Simulation summary

[r2SCAN] Mo4Zr3 (space group I4/mmm, tetragonal): mean Bader basin volume (Zr) = 17.2 Å³, mean Bader basin volume (Mo) = 19.3 Å³